Zr4Cr2Ge5 (#72) | r2SCAN | occupation n_4p per Ge atom 3.0 | centroid of the occupied Ge 4p PDOS (EF = 0) -3.26 eV